Calculations on orthorhombic CdMg4Se4Te (Imm2) with PET-OMat-S (machine-learned potential) yield a V/N of 28.8 Å³/atom.